Computed values

a-Ta0.39Ba0.38Zr0.15Si0.08O1.815; r2SCAN+rVV10 (remark: a learned potential made the glass); ρ 6.068 g/cm3; Young's modulus of elasticity 58.5 GPa; average cation coordination number 6.26; bond length (mean) 2.348 Å; formation energy per atom (E_form) -3.27 eV atom⁻¹